The adsorbed product of the step Si-H* + Sn(NMe2)4 → Si-Sn(NMe2)3* + HNMe2 on (2×1)-reconstructed Si(100) surface with each dimer atom capped by one H (coverage 0.85 per nm²) was studied in r2SCAN on r2SCAN+rVV10 geometries (remark: the product may have lower forms), where its vacuum-level shift upon adsorption (vs. the adsorbate-free surface) equals -0.05 eV.

the elementary step Sc(CH3)Br2* → ScBr2* + CH3* on Al3Sc(111) with mixed Al/Sc termination was studied in rev-vdW-DF2 (remark: this method missed its lab check), where its transition-state energy relative to the adsorbed reactant equals 0.58 eV.

a 6-atom Sb cluster on Ru(0001) (lowest form found, unreacted with the surface) was studied in PBEsol (remark: the same calculation in r2SCAN+rVV10 missed its lab check; a larger cell may hold a lower, longer shape), where its Eb = [n E_adatom/slab − E_cluster/slab − (n − 1) E_slab]/n equals 0.00 eV, its detachment energy of one atom to an isolated adatom equals -0.16 eV, its cluster binding energy per atom with respect to atoms in vacuum (> 0 if bound) equals 4.91 eV, its splitting energy into 4-atom + 2-atom adsorbed clusters equals -0.28 eV and its splitting energy into 3-atom + 3-atom adsorbed clusters equals -0.39 eV.

An O atom (of a hydroxyl; neighbours Ga at 1.84 Å (which has 4 O), In at 2.21 Å (6 O); H at 0.966 Å; 0.97 Å from the defect) at interstitial H (charge -1; as a hydroxyl; nearest metals Ga at 2.3 Å, In at 2.7 Å, In at 2.7 Å, Zn at 3.1 Å and In at 3.2 Å) in amorphous In-Ga-Zn-O (In:Ga:Zn = 3:1:2) was studied in HSE06 ΔSCF on r2SCAN geometries (remark: a learned potential made the glass; metals trap two of the electrons, and in HSE06 such forms are almost never as stable as charge +1; includes a lasting rearrangement of the glass; without the cell's charged background, about 0.2 eV higher per unit of positive charge), where its ΔBE(O 1s) relative to the O mean in the defect-free film equals 1.28 eV.

Within r2SCAN+rVV10, a free-standing (101) film of 8 cation layers cut from tetragonal (P42/nmc) ZrO2 (indexed on a 3.6 × 3.6 × 5.2 Å cell, with 4 H2O taken up on each face per 45 Å² cell) (remark: the same calculation in HSE06 missed its lab check; sensitive to the arrangement of H; the k-mesh can miss a band edge) is found to have an ionization energy from the bulk VBM averaged over both surfaces of 5.88 eV.

Within RPBE, TaN (tantalum nitride) (P-6m2) (WC-type structure, in shear on (0001) along [2-1-10], other stresses relaxed) (remark: past the first instability in r2SCAN) is found to have a Cauchy shear stress at 17.5% shear strain of 31.1 GPa, a Cauchy shear stress at 21% shear strain of 33.7 GPa, a Cauchy shear stress at 24.5% shear strain of 34.7 GPa, a Cauchy shear stress at 26.2% shear strain of 34.2 GPa and a Cauchy shear stress at 28% shear strain of 33.0 GPa.

the gas-phase dissociative ionization e⁻ + SeMeBr → SeBr⁺ + CH3 + 2 e⁻ was studied in PBE0-D3(BJ)//ωB97X-D3(BJ) (remark: not checked against measurements), where its thermodynamic energy threshold E_thr at 0 K equals 11.58 eV.

The reaction Si-O + H2O → Si-OH + H-O of one molecule with one Si-O bond in H-containing amorphous SiOCN (11 at.% H, simulated as Si40O40N18C10H14) (at one 1.66 Å bond picked as typical, with the attacked Si bonded to 2 O, 1 N and 1 C, and the leaving O to 2 Si at an angle of 120° to the bond) was studied in r2SCAN+rVV10 (remark: barely checked against measurements; the glass is a bond-switching model; probably about 0.2 eV too low, to judge by coupled cluster on molecules; the attacked bond doesn't fully break), where its barrier height ΔE‡ relative to the infinitely separated molecule and glass equals 1.48 eV and its transition-state energy above the molecule's lowest state beside the bond equals 2.00 eV.

gaseous ReI4 was studied in r2SCAN-D4//PBE0-D3(BJ) (remark: a ground state's spin is unsure), where its energy of the doublet relative to the quartet equals 16.0 kJ/mol.

An In atom (bonded to 6 O; 3.17 Å from the defect) at interstitial H (charge -1; as a hydroxyl; nearest metals In at 2.6 Å, Zn at 2.6 Å, In at 2.7 Å, In at 2.8 Å and Zn at 2.9 Å) in amorphous In-Ga-Zn-O (In:Ga:Zn = 10:1:1) was studied in LAK on r2SCAN geometries (remark: such values missed their lab check, which had only other elements; a learned potential made the glass; it may ionize in a larger cell; metals trap two of the electrons, and in HSE06 such forms are almost never as stable as charge +1), where its ¹¹⁵In quadrupole coupling C_Q (eQV_zz/h) equals -232 MHz.

Within detailed balance with unit sticking on r2SCAN+rVV10//rev-vdW-DF2, CoO adsorbed on Co(0001) (remark: the same calculation in rev-vdW-DF2 missed its lab check on binding energies) is found to have a common logarithm of the desorption rate coefficient k_des in s⁻¹ at 200 °C of -35.3, a common logarithm of the desorption rate coefficient k_des in s⁻¹ at 300 °C of -26.2 and a common logarithm of the desorption rate coefficient k_des in s⁻¹ at 400 °C of -19.8.

Within r2SCAN with HSE06 band edges, Al on Si's site in ZrSiO4 (I41/amd) (remark: a further charge may be stable; this method missed its lab check) is found to have a highest stable charge state of 0.00 e and a minimum stable charge state of -1 e.

Within r2SCAN+rVV10, EtOH adsorbed on Si0.5Ge0.5(100)-(2×1), with one H on each dimer atom (coverage 0.82 per nm², intact) (remark: not checked against measurements; one random arrangement of the alloy) is found to have a binding energy to the surface (negative if bound) of -0.35 eV.

An In atom (neighbours O at 2.05, 2.09, 2.14, 2.18 and 2.20 Å; nearest metal Zn at 2.92 Å; 5.15 Å from the defect) at an O vacancy (charge +1; the missing O was bonded to 1 In, 2 Ga and 1 Zn; nearest metals Ga at 1.7 Å, Zn at 2.2 Å, In at 2.6 Å, Ga at 2.8 Å and Ga at 3.1 Å) in amorphous In-Ga-Zn-O (In:Ga:Zn = 1:3:6) was studied in LAK on r2SCAN geometries (remark: a learned potential made the glass; this form is never the stable one in HSE06), where its s contribution to the local spin moment in the PAW sphere equals 0.002 electrons, its α minus β p-electron population in the atom's PAW sphere equals 0.001 electrons and its nd↑ − nd↓ in the atom's PAW sphere equals 0.001 electrons.

Within PBE0-D3(BJ)//ωB97X-D3(BJ), the gas-phase dissociative ionization e⁻ + As(NH2)3 → As(NH2)2⁺ + NH2 + 2 e⁻ (remark: not checked against measurements) is found to have a thermodynamic energy threshold E_thr at 0 K of 9.29 eV.

a regular C-C bond near the SiO2/4H-SiC interface (polar faces, model 4) (1.1 Å into the 4H-SiC from interface 1, the Si face, (0001), of 4H-SiC against SiO2, at a site bonded to 1 C + 3 Si) was studied in HISS (remark: one site in one model; one charge is only metastable; the same calculation in HSE06 missed its lab check), where its E(0/-1) − EV in terms of the 4H-SiC valence band edge equals 4.68 eV, its E(0/-2) − EV in terms of the 4H-SiC valence band edge equals 4.43 eV and its E(-1/-2) − EV in terms of the 4H-SiC valence band edge equals 4.19 eV.

Within DD-r2SCAN, substitutional nickel on the silicon site in zinc-blende silicon carbide (net spin 1 μB at charge +1 and 2 μB at charge 0) (remark: such values missed their lab check) is found to have a vertical emission energy for radiative capture of an electron by the defect in charge state +1 of 1.69 eV, a vertical photoionization energy for electron emission from charge state 0 of 2.25 eV, a vertical emission energy for recombination of a valence band hole with the defect in charge state 0 of 0.35 eV and a vertical optical ionization energy, hole to the valence band, initial charge state +1 of 0.91 eV.

Within ωB97X-D3(BJ), gaseous HMe-amd⁺ (doublet, cation of: N,N'-dimethylacetamidine) is found to have a highest CH3 group spin population (Hirshfeld) of 0.14, a Hirshfeld atomic spin population of the N with no bonded H neighbors of 0.67, a Hirshfeld atomic spin population of the C with no bonded H neighbors of 0.04 and a Hirshfeld spin on the NH unit of 0.09.

Within harmonic transition-state theory on r2SCAN+rVV10//rev-vdW-DF2, loss of one H atom from adsorbed SiHCH3 to the surface, forming SiCH3* and H*, on Si-terminated NiSi2(111) (remark: the same calculation in rev-vdW-DF2 missed its lab check on barriers) is found to have a log10(kf/s⁻¹) at 200 °C of 8.8, a log10(kf/s⁻¹) at 300 °C of 9.5, a log10(kf/s⁻¹) at 400 °C of 10.0 and a log10(k_rev/s⁻¹) at 300 °C, per site at unit coverages of 8.7.

oxygen vacancy near the a-HfO2/a-SiO2 interface (5.5 Å into the amorphous HfO2 from interface 1, total charge +1, reaction: H in the O vacancy → the vacancy + H on a nearby anion) was studied in HISS (remark: one path at one site in one model; not checked against measurements), where its forward reaction barrier equals 3.06 eV.

the isolated neutral Ne–Te diatomic system (lowest electronic state found) was studied in scalar-relativistic r2SCAN, where its ΔE from the lowest to the next-lowest electronic configuration found at R = 2.4 Å equals 0.58 eV, its ΔE from the lowest to the next-lowest electronic configuration found at R = 2.6 Å equals 0.34 eV, its ΔE from the lowest to the next-lowest electronic configuration found at R = 2.8 Å equals 0.20 eV, its ΔE from the lowest to the next-lowest electronic configuration found at R = 3 Å equals 0.11 eV and its ΔE from the lowest to the next-lowest electronic configuration found at R = 3.25 Å equals 0.06 eV.

Within r²SCAN, fcc Cu Σ3 (112)[1-10] symmetric tilt grain boundary (remark: this method missed its lab check) is found to have a grain-boundary energy, γGB of 0.658 J/m2 and an interfacial excess volume per unit area of 0.10 Å.

Within transition-state theory on rev-vdW-DF2//r2SCAN+rVV10, the reaction O-H* + Ru(dmpd)2 → O-Ru(dmpd)* + Hdmpd (Ru(dmpd)2 = bis(2,4-dimethylpentadienyl)ruthenium) on amorphous HfO2 surface bearing 6.7 OH groups per nm² (1.19 nm² cell, gas at 10 Pa) (remark: this method missed its lab check on sticking probabilities; an approximate top, which may be no true saddle; one patch of a glass that a learned potential made; the saddle may be that of another motion) is found to have an Arrhenius activation energy at 250 °C, relative to the adsorbed state of 1.42 eV, a base-10 logarithm of the unimolecular rate constant from the adsorbed state in s⁻¹ at 250 °C of -1.1, a log kb (base 10, backward reaction, s⁻¹) at 250 °C of 9.3 and a log10 of the reactive sticking coefficient at 250 °C of -8.6.

the surface reaction MoF2(ads) + H(ads) → MoF(ads) + HF(ads) on Mo(110) was studied in harmonic transition-state theory on optB88-vdW//rev-vdW-DF2 (remark: the same calculation in rev-vdW-DF2 missed its lab check on barriers; a lower path, on which other bonds change too, may exist), where its log10 of the forward rate constant in s⁻¹ at 200 °C, per site at unit coverages equals -10.8, its log10 of the forward rate constant in s⁻¹ at 300 °C, per site at unit coverages equals -6.4, its log10 of the forward rate constant in s⁻¹ at 400 °C, per site at unit coverages equals -3.3 and its log10(k_rev/s⁻¹) at 300 °C, per site at unit coverages equals 9.4.

Within r²SCAN, Ag_i in amorphous Ru37Ta37N26 (relaxed from the largest voids, mean over sites) (remark: this method missed its lab check; a learned potential made the glass; single hops understate the barrier to diffusion) is found to have a lowest single-hop migration barrier of 1.63 eV and a saddle-point solution energy of the lowest-barrier hop vs. bulk Ag of 3.99 eV.

the gas-phase ion-pair formation e⁻ + HfMe → Hf⁺ + CH3⁻ + e⁻ was studied in CCSD(T)//ωB97X-D3(BJ) (remark: not checked against measurements; an atom's spin-orbit lowering may be too small), where its thermodynamic energy threshold E_thr at 0 K equals 9.35 eV.

solid W(C11H19N2)2(NtBu)2 (C11H19N2 has SMILES CC(C)(C)c1cc(C(C)(C)C)[n-]n1) (molecular crystal, space group P21/c, 4 formula units per primitive cell) was studied in r2SCAN+rVV10//rev-vdW-DF2 (remark: the same calculation in rev-vdW-DF2 missed its lab check on differences between like compounds), where its vibrationless sublimation energy Δ_subE at 0 K equals 153.6 kJ mol⁻¹ and its ΔH_sub(298 K) estimated as ΔE_static − 2RT equals 148.7 kJ mol⁻¹.

Within r2SCAN+rVV10, h-BN-like GaN with 16.7% Gd substitution on the cation sublattice, layers constrained to be planar (stress-free, one quasi-random Ga40Gd8N48 cell) is found to have a cell volume normalized per cation site of 24.36 Å3 and an axial ratio c/a of 1.403.

Within rev-vdW-DF2, beta-molybdenum diboride (R-3m) is found to have a maximum phonon frequency without LO-TO splitting of 920 cm-1, a zero-point energy of 0.090 eV per atom and a phonon entropy at 298 K per mole of formula units of 37.5 J/(mol K).

An O atom (bonded to 1 In and 2 Zn; 2.72 Å from the defect) at an O vacancy holding one H (charge +1; as H on metal; the missing O was bonded to 3 In; nearest metals In at 2.2 Å, In at 2.2 Å, In at 3.0 Å, Zn at 3.2 Å and In at 3.7 Å) in amorphous InGaZnO4 with a low mass density of 4.75 g cm⁻³ was studied in LAK on r2SCAN geometries (remark: such values missed their lab check; a learned potential made the glass), where its C_Q(¹⁷O) equals 5.82 MHz.

Within r2SCAN+rVV10//rev-vdW-DF2, Al(CH3)2* + RhCl3* → Al(CH3)2Cl* + RhCl2* on RhAl(110) (Al/Rh termination) (remark: this method puts whole depositions too far uphill) is found to have a ΔE of reaction with adsorbates at infinite separation of -0.90 eV.

gaseous S2⁺ (doublet, cation of: disulfur) was studied in ωB97X-D3(BJ), where its ZPE equals 0.056 eV and its vibrational constant ωe equals 908 cm-1.